DFT results

1. TiAlO3 (space group R-3), +1.5% biaxial strain in the (0001) plane, other dimensions held: r2SCAN meta-GGA mean distance to the nearest neighbour 1.906 Å, shortest distance from Al to its first shell of neighbours 1.874 Å, longest distance from Al to its first shell of neighbours 1.998 Å
2. triclinic C12H4N2O2 (space group P-1): HISS theoretical smallest direct gap 1.092 eV
3. hexagonal La3Rh2NiSn3 (space group P-62m): MACE-MPA-0 (machine-learned potential) elastic constant C44 44.64 GPa, Poisson's ratio (Hill average) 0.306, longitudinal speed of sound in a polycrystal 4.027 km/s, transverse speed of sound in a polycrystal 2.128 km/s, elastic Debye temperature 249.6 K
4. cubic Cr4AgHgSe8 (space group F-43m), moments at tetrahedral angles: r2SCAN meta-GGA largest spin moment on one atom 2.844 μB, energy relative to the parallel start 75.63 meV per Cr atom